DFT results

ordered In0.5Ga0.5As (Fd-3m, no. 227) by r2SCAN => formation enthalpy -0.08 eV per atom
NbZrTi2O8 (P422, no. 89) by r2SCAN => formation enthalpy -3.28 eV per atom
Ag3InSn2 (P6/mmm, no. 191) by r2SCAN => formation enthalpy 0.09 eV per atom
Be3HgS4 (P-43m, no. 215) by HSE06 => formation enthalpy -0.85 eV per atom
Ba2Cu2BiSbF2 (P4mm, no. 99) by r2SCAN => formation enthalpy -1.83 eV per atom
Zr2IrNi3Si4 (P-4m2, no. 115) by TPSS (remark: doubtful: it includes the strain energy of another functional's geometry) => formation enthalpy -0.87 eV per atom
ordered Rb0.8Na0.2H (R-3m, no. 166) by vdW-DF2 (remark: doubtful: it includes the strain energy of another functional's geometry) => formation enthalpy -0.29 eV per atom
Ag2AlGaO4 (R-3m) by PBEsol => formation enthalpy -1.65 eV per atom
SrGa6 (P4/mmm, no. 123) by rMS-RPBEl => formation enthalpy -0.26 eV per atom
Ni2Ag2In5Bi (P3m1, no. 156) by r²SCAN+rVV10 => formation enthalpy 0.00 eV per atom
BaAl2ZrO6 (R-3, no. 148) by r2SCAN => formation enthalpy -3.36 eV per atom
FePtF6 (P-31c, no. 163), spins ferromagnetic by r2SCAN => formation enthalpy -1.92 eV per atom
TiTeSe (P-3m1, no. 164) by MACE-MPA-0 (machine-learned potential) (remark: doubtful: it includes the strain energy of another functional's geometry) => formation enthalpy -0.93 eV per atom
SnSi7C2 (Cm) by MACE-MPA-0 (machine-learned potential) => formation enthalpy 0.26 eV per atom
Ti5Mn3 (P4/mmm, no. 123) by r2SCAN (remark: doubtful: it includes the strain energy of another functional's geometry) => formation enthalpy -0.04 eV per atom
Li8Si (I4/mmm, no. 139) by r2SCAN => formation enthalpy -0.10 eV per atom
ScHf2As (Cmcm, no. 63) by PBEsol => formation enthalpy -0.67 eV per atom
SrZrP2O8 (P-3m1, no. 164) by PBEsol => formation enthalpy -2.91 eV per atom
V6MoFe (Cmmm, no. 65) by LDA (remark: doubtful: it includes the strain energy of another functional's geometry) => formation enthalpy -0.12 eV per atom
LaZrNO2 (I2_12_12_1, no. 24) by PBEsol => formation enthalpy -2.90 eV per atom
Cd2Al2S4Se (P-3m1, no. 164) by MS-PBEl (remark: doubtful: it includes the strain energy of another functional's geometry) => formation enthalpy -0.76 eV per atom
MoTi4N5 (I4/mmm, no. 139) by r2SCAN => formation enthalpy -1.60 eV per atom
langasite-type Ca3Al3Si2TaO14 by MACE-MPA-0 (machine-learned potential) => formation enthalpy -3.20 eV per atom
RbPtO6I (P312) by PBEsol => formation enthalpy -0.86 eV per atom